Calculated properties

DFT-r2SCAN run on Mn₃CuC (manganese copper carbide) [Pm-3m] finished: volume = 12.3 Å³/atom
DFT-HSE06 run on Cu₁₀W₈O₂₉ (copper tungsten oxide) [C2/m] finished: volume = 13.6 Å³/atom
r2SCAN+rVV10 run on wurtzite-derived orthorhombic SnZnN₂ [Pna2₁] finished: volume = 13.3 Å³/atom
DFT-r2SCAN run on ScZn₂Ge₃ (scandium zinc germanide) [R-3m] finished: volume = 19.6 Å³/atom
DFT-r2SCAN run on Ca5P8 [C2/m] finished: volume = 22.5 Å³/atom
r2SCAN+rVV10 run on La₇As₈ (lanthanum arsenide) [P-1] finished: volume = 28.9 Å³/atom
DFT-r2SCAN run on CoAlB (cobalt aluminum boride) [Imma], without spin polarization finished: volume = 10.4 Å³/atom
r2SCAN+U run on TiRhCuAgO₄ [Pm] finished: volume = 12.6 Å³/atom
r2SCAN+rVV10 run on Ag2TeO2 [P321] finished: volume = 19.8 Å³/atom
DFT-r2SCAN run on VGa3Sn [R-3m] finished: volume = 20.0 Å³/atom
DFT-r2SCAN run on CaTi4O9 [P4/n] finished: volume = 12.2 Å³/atom
DFT-r2SCAN run on Y4InN5 [R-3m] finished: volume = 14.2 Å³/atom
DFT-r2SCAN run on YIn₄N₅ (yttrium indium nitride) [R3m] finished: volume = 15.6 Å³/atom
DFT-r2SCAN run on La3O4 [Pnma] finished: volume = 16.5 Å³/atom
r2SCAN+rVV10 run on Zn₂CrS₄ (zinc chromium sulfide) [R3m] finished: volume = 18.9 Å³/atom
DFT-r2SCAN run on W₃Nb₆Sr₃NaTe₃O₃₆ [P-3m1] finished: volume = 13.7 Å³/atom
r2SCAN+U run on SrMgVF₆ (strontium magnesium vanadium fluoride) [Cccm] finished: volume = 13.6 Å³/atom
r2SCAN+rVV10 run on Na₂VMnH₆ (sodium vanadium manganese hydride) [P4/mnc] finished: volume = 10.1 Å³/atom
DFT-r2SCAN run on BaB₃C₂N [Cmcm] finished: volume = 13.5 Å³/atom
DFT-r2SCAN run on ZrTa₅C₂ (zirconium tantalum carbide) [P-6m2] finished: volume = 15.6 Å³/atom
DFT-r2SCAN run on Sr₃RuO₅ (strontium ruthenium oxide) [Immm] finished: volume = 14.7 Å³/atom
r2SCAN+U run on Ag₃NiNbO₅ (silver nickel niobium oxide) [P-1] finished: volume = 13.7 Å³/atom
DFT-r2SCAN run on ZnCo₄S₅ (zinc cobalt sulfide) [I-4m2] finished: volume = 18.2 Å³/atom
DFT-r2SCAN run on PtGa2TiO6 [P2/m], no spin finished: volume = 11.2 Å³/atom